DFT results

PBEsol gives ZnRhF6 (space group R-3) (+2.4% biaxial strain in the (0001) plane, other dimensions held) a minimum optical phonon frequency ω_min at the Γ point (imaginary modes negative) of 108.7 1/cm. LDA gives Sr2AgGa (space group Fm-3m) a minimum optical phonon frequency ω_min at the Γ point (imaginary modes negative) of 64.65 1/cm. HSE06 gives CdPbF6 (space group R-3) (remark: doubtful: it relaxed to a cell whose proportions differ from the given one's by over 8%) a minimum optical phonon frequency ω_min at the Γ point (imaginary modes negative) of 69.75 1/cm. HSE06 predicts that TaMnIrAl (space group F-43m) ([111] axis strained uniaxially by -0.75%) has a minimum optical phonon frequency ω_min at the Γ point (imaginary modes negative) of 179.0 1/cm. PBEsol gives CaSnTe2 (space group R-3m) a minimum optical phonon frequency ω_min at the Γ point (imaginary modes negative) of 70.54 1/cm. PBEsol predicts that Cd2HgS2Te (space group P3m1) has a minimum optical phonon frequency ω_min at the Γ point (imaginary modes negative) of 21.30 1/cm. PBEsol gives GeSi5 (space group Imm2) a minimum optical phonon frequency ω_min at the Γ point (imaginary modes negative) of 113.6 1/cm, an orientation-averaged phonon thermal conductivity at 300 K of 52.23 W/mK and a directionally averaged lattice thermal conductivity at 300 K without isotope scattering of 56.87 W/mK. r²SCAN gives YP5 (space group P21/m) ([010] axis strained uniaxially by -0.8%) a minimum optical phonon frequency ω_min at the Γ point (imaginary modes negative) of 105.1 1/cm. PBEsol gives BaRuAs (space group P4/nmm) (under biaxial strain of -2% in the (001) plane) a minimum optical phonon frequency ω_min at the Γ point (imaginary modes negative) of 64.15 1/cm. HSEsol gives ScRhNiCd (space group F-43m) a minimum optical phonon frequency ω_min at the Γ point (imaginary modes negative) of 153.6 1/cm. PBEsol gives Zr2N2Se (space group P63/mmc) a minimum optical phonon frequency ω_min at the Γ point (imaginary modes negative) of 74.17 1/cm. PBEsol predicts that CaSr3S4 (space group P4/mmm) (+1.5% biaxial strain in the (100) plane) has a minimum optical phonon frequency ω_min at the Γ point (imaginary modes negative) of 61.84 1/cm, a relative permittivity ε_r (electronic contribution, averaged over directions) of 4.889 and a long-wavelength index of refraction (isotropic average) of 2.211.